DFT results

C at an interstitial site near the interface between (1-100)-oriented 4H-SiC and its SiO2 overlayer (amorphous SiO2 side of interface 2, depth 5.1 Å, bound to 1 O and 1 Si in the +2 charge state, 1 O and 2 Si in the -2 state) was studied in HSE06 (remark: one site in one model; includes a wider rearrangement of the stack; its depth differs with its charge; this method missed its lab check), where its effective correlation energy U (charge 0) equals 2.54 eV and its effective correlation energy U (charge -1) equals 0.98 eV.
Within r2SCAN, O interstitial (O_i) near the interface, o-HfO2(100) on a-SiO2 (5.6 Å into the orthorhombic HfO2 from interface 2, bonded to 3 Hf + 1 O at charge 0, bonded to 3 Hf at charge -2) (remark: one site in one model; the same calculation in HSE06 missed its lab check) is found to have an effective correlation energy U (charge -1) of -0.71 eV.
N-vacancy defect near the interface between Si2N2O and Si(001) (4.3 Å from interface 1 in a-Si2N2O, coordinated by 3 Si) was studied in HISS (remark: one site in one model; the same calculation in HSE06 missed its lab check), where its effective correlation energy U (charge 0) equals 0.84 eV.
Si on C's site near the interface of Al2O3 on 4H-SiC(0001) (0.5 Å into the 4H-SiC from interface 2, the C face, (000-1), of 4H-SiC against Al2O3, at a site bonded to 1 O + 3 Si) was studied in HSE06 (remark: one site in one model; not converged with the cell's size; this method missed its lab check), where its effective correlation energy U (charge +1) equals 0.36 eV.
O_i near the a-Al2O3/a-InGaZn4O7 interface (d = 6.4 Å from interface 2 into a-InGaZn4O7, bonding: 3 In (q = 0), 3 In (q = -2)) was studied in HSE06 (remark: one site in one model; includes a wider rearrangement of the stack; the defect moves or rebonds away from this site; not converged with the cell's size; its depth differs with its charge; this method missed its lab check), where its effective correlation energy U (charge -1) equals -0.74 eV.
Within r2SCAN, O-vacancy defect near the interface between SiO2 and Si(111) (4.5 Å from interface 1 in a-SiO2, coordinated by 2 Si) (remark: one site in one model; the same calculation in HSE06 missed its lab check) is found to have an effective correlation energy U (charge +1) of -1.13 eV.
a single arsenic vacancy near the interface of fully strained In0.5Ga0.5P on (001)-oriented GaAs (2.1 Å deep in GaAs, measured from interface 1, 4-fold coordinated by Ga) was studied in HISS (remark: one site in one model; the defect moves or rebonds away from this site; includes a wider rearrangement of the stack; not converged with the cell's size; the same calculation in HSE06 missed its lab check), where its effective correlation energy U (charge -2) equals -0.67 eV.
interstitial H near the Si3N4/GaN(1-100) interface (5.8 Å into the GaN from interface 2, bonded to 1 Ga + 1 N at charge +1, bonded to 3 Ga at charge -1) was studied in HISS (remark: one site in one model; the H stays a proton, with its electrons on the stack's own atoms; the same calculation in HSE06 missed its lab check), where its effective correlation energy U (charge 0) equals -1.48 eV.
O_i near the a-Al2O3/a-InGa3Zn2O8 interface (depth 0.2 Å in a-Al2O3 from interface 1, q = +1: 1 Ga and 1 O neighbours, q = -2: 2 Ga and 1 Zn neighbours) was studied in HSE06 (remark: one site in one model; its depth differs with its charge; this method missed its lab check), where its effective correlation energy U (charge 0) equals 0.84 eV and its effective correlation energy U (charge -1) equals -0.73 eV.
In on Hf's site near the interface of amorphous HfO2 on amorphous In3GaZn2O8 (1.2 Å into the amorphous HfO2 from interface 2, at a site bonded to 6 O) was studied in HSE06 (remark: one site in one model; involves a charge at which the stack's own anions bond to each other; this method missed its lab check), where its effective correlation energy U (charge 0) equals -0.58 eV.
Within HSE06, oxygen vacancy near the SiO2/GaN(1-100) interface (2.3 Å from interface 1 in a-SiO2, coordinated by 2 Si) (remark: one site in one model; this method missed its lab check) is found to have an effective correlation energy U (charge +1) of -0.98 eV.
W at the Hf site near the interface of a-HfO2 on ML WS2 (2.3 Å from interface 1 in a-HfO2, coordinated by 6 O) was studied in HSE06+D3(BJ) (remark: one site in one model; not converged with the cell's size; this method missed its lab check), where its effective correlation energy U (charge +1) equals 0.26 eV.
O_i near the a-HfO2/a-Al2O3 interface (d = 1.5 Å from interface 1 into a-Al2O3, bonding: 2 O (q = +2), 2 Al + 1 Hf (q = -2)) was studied in HSE06 (remark: one site in one model; this method missed its lab check), where its effective correlation energy U (charge +1) equals -0.03 eV.
Within HSE06, an O vacancy near the interface of Hf0.5Zr0.5O2/SiO2 on Si(001) (0.1 Å into the amorphous SiO2 from interface 2, the first interface of SiO2 with Hf0.5Zr0.5O2, at a site bonded to 1 Hf + 1 Si + 1 Zr) (remark: one site in one model; not converged with the cell's size; this method missed its lab check) is found to have an effective correlation energy U (charge +1) of 0.03 eV.
near-interface oxygen vacancy in a-La2O3/a-SiO2 (3.3 Å from interface 2 in a-SiO2, coordinated by 2 Si) was studied in HISS (remark: one site in one model; a nearby site is lower; a lower state of another sort isn't counted; the same calculation in HSE06 missed its lab check), where its effective correlation energy U (charge +1) equals -0.99 eV.
Within HSE06, an In-site vacancy near the interface of HfO2 atop In-terminated InAs(001) (3.5 Å into the InAs from interface 2, the lower cation-terminated (001) face of InAs against HfO2, at a site bonded to 4 As) (remark: one site in one model; a nearby site is lower; a lower state of another sort isn't counted; not converged with the cell's size; this method missed its lab check) is found to have an effective correlation energy U (charge -2) of -0.46 eV.
Zn on Si's site near the interface of amorphous SiO2 on amorphous InGaZnO4 (5.3 Å into the amorphous SiO2 from interface 1, at a site bonded to 4 O) was studied in HSE06 (remark: one site in one model; involves a charge at which the stack's own anions bond to each other; this method missed its lab check), where its effective correlation energy U (charge -1) equals -0.06 eV.
an Al vacancy near the interface of Si3N4 on the polar faces of Al0.25Ga0.75N (5.8 Å into the Al0.25Ga0.75N from interface 1, the metal face, (0001), of Al0.25Ga0.75N against Si3N4, at a site bonded to 4 N) was studied in HSE06 (remark: one site in one model; not converged with the cell's size; this method missed its lab check), where its effective correlation energy U (charge -2) equals 0.51 eV.
Within TASK, a single aluminum vacancy near the interface of fully strained Al0.5Ga0.5N on (0001)-oriented GaN (1.0 Å from interface 2 into the Al0.5Ga0.5N facing the N-polar (000-1) face of GaN, bonded to 4 N) (remark: one site in one model; the defect moves or rebonds away from this site; not converged with the cell's size; the same calculation in HSE06 missed its lab check) is found to have an effective correlation energy U (charge +3) of 1.04 eV.
O-vacancy defect near the interface between GeO2 and Ge(001) (0.4 Å from interface 1 in a-GeO2, coordinated by 2 Ge) was studied in r2SCAN (remark: one site in one model; not converged with the cell's size; the same calculation in HSE06 missed its lab check), where its effective correlation energy U (charge +1) equals -0.25 eV.
Within r2SCAN, zinc on the aluminum site near the interface of a-Al2O3 on a-InGaZnO4 (0.0 Å from interface 1 in a-InGaZnO4, coordinated by 5 O) (remark: one site in one model; involves a charge at which the stack's own anions bond to each other; the same calculation in HSE06 missed its lab check) is found to have an effective correlation energy U (charge 0) of 0.10 eV.
Within TASK, nitrogen on the oxygen site near the interface of a-HfO2 on a-InGa3Zn2O8 (5.5 Å from interface 1 in a-HfO2, coordinated by 4 Hf) (remark: one site in one model; includes a wider rearrangement of the stack; not converged with the cell's size; the same calculation in HSE06 missed its lab check) is found to have an effective correlation energy U (charge +4) of -0.14 eV and an effective correlation energy U (charge +3) of 0.37 eV.
interstitial H near the interface of SiO2 on relaxed Si0.25Ge0.75(001) (1.0 Å deep in a-SiO2 from interface 2, 1 Ge + 1 Si bonded in charge state +1, 1 Si bonded in charge state -1) was studied in TASK (remark: one site in one model; its depth differs with its charge; the same calculation in HSE06 missed its lab check), where its effective correlation energy U (charge 0) equals -0.47 eV.
near-interface O interstitial in HfO2/Ge(001) (1.1 Å into the Ge from interface 1, the upper (001) face of Ge against HfO2, bonded to 2 Ge at charge +2, bonded to 1 Ge + 1 Hf at charge -2) was studied in HSE06 (remark: one site in one model; includes a wider rearrangement of the stack; its rebonding leaves an atom further out short of a bond; not converged with the cell's size; its depth differs with its charge; this method missed its lab check), where its effective correlation energy U (charge 0) equals 1.70 eV and its effective correlation energy U (charge -1) equals -1.27 eV.
an O vacancy in the interfacial region between Al2O3 and the As-terminated In0.5Ga0.5As(001) substrate (in amorphous Al2O3, 1.8 Å from interface 1, where the upper (001) face of In0.5Ga0.5As, terminated by As, meets Al2O3, with 4 bonds to Al) was studied in HSE06 (remark: one site in one model; this method missed its lab check), where its effective correlation energy U (charge -1) equals -0.34 eV.
O interstitial (O_i) near the interface, o-Hf0.5Zr0.5O2(100) on a-SiO2 (0.4 Å into the orthorhombic Hf0.5Zr0.5O2 from interface 1, bonded to 1 Hf + 2 O at charge +2, bonded to 1 Hf + 1 Si + 1 Zr at charge -2) was studied in r2SCAN (remark: one site in one model; the defect moves or rebonds away from this site; its depth differs with its charge; the same calculation in HSE06 missed its lab check), where its effective correlation energy U (charge +1) equals -0.10 eV and its effective correlation energy U (charge 0) equals 1.21 eV.
Hf on Si's site near the interface of HfO2 on Si(001) (1.3 Å into the Si from interface 2, the lower (001) face of Si against HfO2, at a site bonded to 4 Si) was studied in TASK (remark: one site in one model; includes a wider rearrangement of the stack; not converged with the cell's size; its depth differs with its charge), where its effective correlation energy U (charge +1) equals -1.15 eV.
Within r2SCAN, interstitial H near the interface of SiO2 on relaxed Si0.5Ge0.5(001) (depth 8.6 Å in Si0.5Ge0.5 (interface 1), 2-fold Si coordination for q = +1, 1-fold for q = -1) (remark: one site in one model; the same calculation in HSE06 missed its lab check) is found to have an effective correlation energy U (charge 0) of -0.42 eV.
the N dopant at the O site of amorphous In-Zn-O with cation ratio In:Zn = 1:2 (host O site with Zn/In/In/Zn neighbours originally at 1.94/2.17/2.17/2.32 Å) was studied in r2SCAN (remark: a learned potential made the glass; not checked against measurements, and a related check on crystals missed; a single hole may be bound too weakly; one site in one model; includes a lasting rearrangement of the glass), where its effective correlation energy U equals 0.67 eV.
Within r2SCAN, an N vacancy near the interface of SiO2 on Si3N4 (model 2) (0.4 Å from interface 2 in a-SiO2, coordinated by 3 Si) (remark: one site in one model; includes a wider rearrangement of the stack; the defect moves or rebonds away from this site; the same calculation in HSE06 missed its lab check) is found to have an effective correlation energy U (charge 0) of -0.87 eV.
Within TASK, a single oxygen vacancy near the interface between (100)-oriented orthorhombic Hf0.5Zr0.5O2 and the amorphous Al2O3 beneath it (0.1 Å from interface 2 in a-Al2O3, coordinated by 2 Al, 1 Hf and 1 Zr) (remark: one site in one model; a broken-symmetry spin state; the same calculation in HSE06 missed its lab check) is found to have an effective correlation energy U (charge -1) of 0.33 eV.
Within r2SCAN+rVV10, a W vacancy near the interface of amorphous HfO2 on monolayer WSe2 (3.2 Å into the monolayer WSe2 from interface 1, at a site bonded to 6 Se) (remark: one site in one model; the carrier is trapped on other atoms nearby; the defect moves or rebonds away from this site; not converged with the cell's size; the same calculation in HSE06 missed its lab check) is found to have an effective correlation energy U (charge +2) of 0.49 eV.